Calculated properties

| formula | symmetry | theory | result |
|---|---|---|---|
| VFeNiRu | Pmmm | r²SCAN | average interband dielectric loss factor ε″ over the 800–2500 nm band 39 |
| CuGa$_2$Te$_4$ | P-42m | r2SCAN+rVV10 | shear modulus μ 17.2 GPa; Young modulus 45.2 GPa; Poisson's ratio 0.32; density 5.86 g/cc; bulk modulus −V(∂P/∂V) 41.2 GPa; universal anisotropy index A^U 0.71 |